compound  space group  method  remark  magnetic moment [μ_B/atom]
ScRh3Al  C2/m  r2SCAN  -  0.00
Ti2MoFe6  P3m1  r2SCAN  -  1.38
MnRhGa  P3m1  r2SCAN  -  0.00
Sr2MoOS3  P1  r2SCAN  -  0.00
TaZn  R-3m  r2SCAN  -  0.00
ZrTiF6  Fm-3m  r2SCAN+U  -  0.00
SnMo3SiN5  P-3  r2SCAN+rVV10  -  0.00
BaCoTe3  P21/m  r2SCAN  -  0.00
Ag2S  Cmcm  r2SCAN+rVV10  -  0.00
NiFe2B2N2Se2S  Pc  r2SCAN  the magnetic order is undecided  0.00
LaCuO3  R-3c  HSE06  -  0.00
CsScGeI6  F-43m  r2SCAN+rVV10  -  0.00
BCNF4  Pnma  HSE06+D3  -  0.00
LiHoCdP2  Pnma  r2SCAN  4f moments left out  0.00
GaTiN2  P2/m  r2SCAN  -  0.00
LaSc2N3  P63/mmc  r2SCAN  -  0.00
BiB4N4  P21/c  vdW-DF3-opt2  -  0.00
KSrAs  P4/nmm  r2SCAN  -  0.00
Fe2AlGe  Fm-3m  r2SCAN  -  0.00
Ta19Ir18Cu3  Pmm2  r2SCAN  -  0.00
FeI  F-43m  r2SCAN+U+rVV10  -  0.00
Be9Al2SiC7  R3m  r2SCAN+rVV10  -  0.00
BaCaZr2O6  Imm2  r2SCAN  -  0.00
FeCuSn  F-43m  r2SCAN  -  0.00